{"formula": "NaRhF5", "sg": "C2/c", "xc": "r2SCAN meta-GGA", "mean spins with what they induce (Rh) [μB]": 1}
{"formula": "YAg2Al", "sg": "Fm-3m", "xc": "r2SCAN meta-GGA", "formation energy [eV/atom]": -0.34}
{"formula": "EuYbH2I2", "sg": "P4mm", "xc": "r²SCAN+U", "mean spins with what they induce (Eu) [μB]": 6.98}
{"formula": "CaRhAs2", "sg": "I4/mmm", "xc": "r2SCAN meta-GGA", "interband ε2 (0.5 eV)": 73, "interband ε2 (0.75 eV)": 41, "interband ε2 (1 eV)": 28, "interband ε2 (1.25 eV)": 20, "interband ε2 (1.5 eV)": 15, "interband ε2 (2 eV)": 11}
{"formula": "YZrPb", "sg": "P4/nmm", "xc": "r2SCAN meta-GGA", "states at the Fermi level per eV per atom of its element (Y 4d)": 0.72, "states at the Fermi level per eV per atom of its element (Zr 4d)": 0.84, "states at the Fermi level per eV per atom of its element (Pb 6s)": 0.004, "states at the Fermi level per eV per atom of its element (Pb 6p)": 0.15}
{"formula": "Ca2BiO2(AsO4)", "sg": "Cmc21", "xc": "r2SCAN meta-GGA", "electrons per atom (filled shells, As 4p)": 1.2, "band centre from the valence band top (filled shells, As 4p) [eV]": -5.01, "electrons per atom (filled shells, O 2p)": 5.1, "band centre from the valence band top (filled shells, O 2p) [eV]": -2.46}
{"formula": "Ti2WIn", "sg": "P4/mmm", "xc": "r2SCAN meta-GGA", "nearest neighbours (Ti–W) [Å]": 2.73, "nearest neighbours (Ti–In) [Å]": 2.94}
{"formula": "Na2SrThTe4", "sg": "P2/m", "xc": "r²SCAN+rVV10", "field gradient Vzz (Sr) [×10²¹ V/m²]": 1.55, "field gradient's asymmetry (Sr)": 0.39, "quadrupole coupling size (Sr) [MHz]": 11.4, "highest NQR line (Sr) [MHz]": 1.88, "field gradient Vzz (Th) [×10²¹ V/m²]": -13.4, "field gradient's asymmetry (Th)": 0.48}
{"formula": "Ti2NbSe6", "sg": "C2/m", "xc": "r²SCAN+rVV10", "quadrupole coupling size (Nb) [MHz]": 49.4, "highest NQR line (Nb) [MHz]": 8.20}
{"formula": "CePuMn2As2O2", "sg": "P4mm", "xc": "r2SCAN meta-GGA", "states at the Fermi level [per eV per atom]": 0.29}
{"formula": "SrLaIr2Ge4", "sg": "Amm2", "xc": "r2SCAN meta-GGA", "colour CIELAB (L*)": 74, "colour CIELAB (a*)": 3, "colour CIELAB (b*)": 7, "colour CIELAB (C*)": 7}
{"formula": "CsRb2CdCl5", "sg": "I4/mcm", "xc": "r²SCAN + SOC", "r2SCAN gap with the coupling [eV]": 4.03}
{"formula": "NaAg2Be2F7", "sg": "R32", "xc": "r2SCAN meta-GGA", "calculated band gap [eV]": 2.81}
{"formula": "C16H19NO2", "sg": "P2_1", "xc": "r²SCAN+rVV10", "volume [Å³/atom]": 8.5}
{"formula": "arsenic trioxide (As2O3)", "sg": "P2_1", "xc": "r²SCAN+rVV10", "calculated least direct gap [eV]": 3.60, "experimental value": "As2O3 (monoclinic, P21/c): band gap 4.0 eV"}
{"formula": "KYP2S7", "sg": "P2_1/c", "xc": "r2SCAN meta-GGA", "nearest neighbours (P–S) [Å]": 2.01, "nearest neighbours (Y–S) [Å]": 2.78, "nearest neighbours (K–S) [Å]": 3.27}